Calculated properties

We ran r²SCAN on Cu₂MoO₅ (space group C2/m) and found that its net spin moment is 0.0 μB per atom.